Simulation summary

Crystal; Space group; Method; Result; measured
PbLa2ReO6; P-1; DFT (r2SCAN); calculated band-gap energy 1.31 eV; -
calcium manganese oxide CaMn7O12; Im-3, No. 204; r2SCAN+U; enthalpy of formation -2.16 eV per atom; -
PtCs4CO3; P-6m2, No. 187; r2SCAN+rVV10; "density 5.48 g/cc; ΔE vs. competing phases 37 meV/atom; energy of cohesion 4.13 eV per atom"; -
thallium gold selenide TlAuSe3; C2/c, No. 15; vdW-DF3-opt2; mean atomic volume 26.8 Å³/atom; -
barium calcium technetium oxide BaCaTc2O6; Pmc2_1, No. 26; DFT (r2SCAN); enthalpy of formation -2.38 eV per atom; -
chromium vanadium sulfide Cr2VS3; P6_3/mcm, No. 193; r2SCAN+rVV10; net magnetization 0.00 μB/atom; -
Cr3V2O10; Cm; r2SCAN+U; net magnetization 0.53 μB/atom; -
hafnium cobalt beryllium silicide Hf2Co3BeSi4; P-4m2, No. 115; DFT (r2SCAN); bulk elastic modulus 191 GPa; -
vanadium molybdenum carbide VMo2C2; C2/m, No. 12; DFT (r2SCAN); "shear modulus μ 156 GPa; elastic modulus (E) 396 GPa"; -
YCu3Te3; R-3; DFT (r2SCAN); "density 6.58 g/cc; ΔE vs. competing phases 44 meV/atom; energy of cohesion 3.84 eV per atom"; YCu3Te3 (trigonal, P-3): density = 6.4 g/cm³ (directly measured, not X-ray)
beryllium hafnium oxide BeHfO3; Pnma, No. 62; hybrid DFT (HSE06); calculated band-gap energy 6.06 eV; -
actinium nickel technetium oxide Ac2NiTcO6; P2_1, No. 4; r2SCAN+U; mean atomic volume 13.1 Å³/atom; -
zinc indium sulfide ZnIn2S4; P-3m1, No. 164; r2SCAN+rVV10; "density 4.35 g/cc; energy of cohesion 3.48 eV per atom"; ZnIn2S4 ((III)a layered polytype, R3m): density = 4.42 g/cm³
CaFeO(BO3); Pm; DFT (r2SCAN); mean atomic volume 11.2 Å³/atom; -
MnIrP; Pnma; r2SCAN with spin-orbit coupling in second variation; r2SCAN m_orb at the site with the largest local moment 0.022 μB; -
Np4Se7S3; Pm, No. 6; DFT (r2SCAN); enthalpy of formation -1.49 eV per atom; -
manganese iodide MnI2; Pnma, No. 62; r2SCAN+U+rVV10; "max. AM spin splitting 0.23 eV; average altermagnetic spin splitting 0.016 eV; energy gain of the most stable altermagnetic configuration over the lowest non-altermagnetic one 1.2 meV per magnetic atom"; -
Ho3Tl2; P4/mbm; DFT (PBE); enthalpy of formation -0.28 eV per atom; -
lithium iron phosphide Li5Fe6P6; Cmm2, No. 35; DFT (PBEsol); calculated band-gap energy 0.00 eV; -
lithium calcium rhodium chloride LiCaRhCl6; R3, No. 146; DFT (r2SCAN); enthalpy of formation -1.74 eV per atom; -
YBF6; I-4, No. 82; DFT (r2SCAN); calculated direct band gap 8.72 eV; -
Cu2K2GeS4; P1, No. 1; hybrid DFT (HSE06); enthalpy of formation -0.77 eV per atom; -
Li-In compound Li4In; C2/m, No. 12; DFT (r2SCAN); net magnetization 0.00 μB/atom; -
manganese iron sulfide Mn5Fe2S8; I-4m2, No. 119; r2SCAN+rVV10; net magnetization 0.33 μB/atom; -